DFT results

compound & case & functional & remark & partial charge of the attacked phosphorus from Bader analysis [e] & double-bond O Bader charge [e] & net atomic charge of the molecule's F from Bader analysis [e] & q$_{Bader}$(transferred H) [e] \\
\hline
borophosphosilicate glass (BPSG) with 3 B and 2 P atoms per 14 Si atoms (Si$_{28}$B$_6$P$_4$O$_{75}$ cell) & reaction P=O + HF → P(F)-OH of one molecule with one P=O bond, at one 1.45 Å bond picked as typical, with the attacked P bonded to O at 1.45, O at 1.54, O at 1.57 and O at 1.60 Å, and the double bond's O to 1 P, at the transition state & r²SCAN+rVV10 & the glass is a bond-switching model; other bonds change too; the highest of 2 saddles & 3.79 & -1.44 & -0.80 & 0.69 \\